Computed values

1. a-SiO2 slab with 4.1 surface OH per nm², reaction C4H7O2* + H2O → nPrCOOH + OH* at a full inhibitor layer of butanoic acid (bound by nPrCOOH + OH* → C4H7O2* + H2O; 3.4 per nm²), 1.45 nm² supercell, gas pressure 10 Pa: transition-state theory on optB88-vdW//r²SCAN+rVV10 (remark: r2SCAN+rVV10 missed its lab check on layers' densities and losses; a higher saddle may lie on the way; one patch of a glass that a learned potential made; the slab has a lower form) Arrhenius E_a of the reaction from the adsorbed state at 250 °C 0.87 eV, log10 of the rate constant from the adsorbed state in s⁻¹ at 250 °C 3.7, log10(k_rev/s⁻¹) at 250 °C 1.9, log10 of the probability of reaction per gas-surface collision at 250 °C -8.6